Task: estimate the ωB97M-V without VV10//ωB97X-D3(BJ) result for gaseous ZnFCl (name: chlorofluorozinc) (remark: not checked against measurements).
Answer: mean static electronic polarizability 5.28 Å³

Q: What does ωB97M-V without VV10//ωB97X-D3(BJ) give for gaseous HfCl3(OSiMe3) (name: trichloro(trimethylsiloxo)hafnium) (remark: not checked against measurements)?
A: The mean static electronic polarizability is 21.5 Å³.